{"formula": "Ti5MnCo6", "sg": "Cmmm, #65", "xc": "DFT (r2SCAN)", "Drude plasma energy ħΩ_p [eV]": 2.92, "rms electron group velocity at EF [×10⁵ m/s]": 3.09, "resistivity–mean free path product (ρλ) [×10⁻¹⁶ Ω m²]": 19.5, "ωp,min [eV]": 2.85, "maximum plasma frequency [eV]": 3.01, "ρλ product along the best axis [×10⁻¹⁶ Ω m²]": 18.2}
{"formula": "SrEu2AsCl3", "sg": "P4/mmm, #123", "xc": "r²SCAN+rVV10", "nearest-neighbour bond length d(Eu–As) [Å]": 2.98, "nearest-neighbour bond length d(Eu–Cl) [Å]": 2.98, "nearest-neighbour bond length d(Sr–Cl) [Å]": 2.98}